Compound; Symmetry; Method; c44 [GPa]; Poisson's ratio (Voigt–Reuss–Hill average); Longitudinal acoustic velocity (polycrystalline average) [km/s]; Transverse elastic wave velocity in the polycrystal [km/s]; θD from elastic constants [K]
MgZrPd2; Fm-3m; GGA-PBEsol; 53.48; 0.366; 4.841; 2.224; 290.4